First-principles data

a-GaZnO (Ga:Zn = 5:1), Ga atom (neighbours O at 1.80, 1.82, 1.84 and 1.88 Å; nearest metal Ga at 3.01 Å; 4.89 Å from the defect) at an O vacancy (charge +1; the missing O was bonded to 3 Ga; nearest metals Ga at 1.8 Å, Ga at 2.1 Å, Ga at 2.6 Å, Ga at 3.1 Å and Ga at 3.1 Å); LAK on r2SCAN geometries (remark: a learned potential made the glass; this form is never the stable one in HSE06); site-projected s spin magnetisation (PAW sphere): 0.001 electrons; l = 1 projected spin population in the atom's PAW augmentation sphere: 0.001 electrons; d-orbital spin population in the atom's PAW sphere: 0.001 electrons
H at a subsurface interstitial site of Si-terminated IrSi(011), axes b < a < c, the most weakly bound atom of an adsorbed layer of 10.2 H atoms/nm² (8 per cell), with the others left on the surface, most stable site up to 2.15 Å deep; rev-vdW-DF2; H vibrational frequency (lowest of three modes, frozen lattice): 606 cm-1; second lowest of the three H normal-mode frequencies in a rigid host: 903 cm-1; highest of the three vibrational frequencies of H (host atoms fixed): 1030 cm-1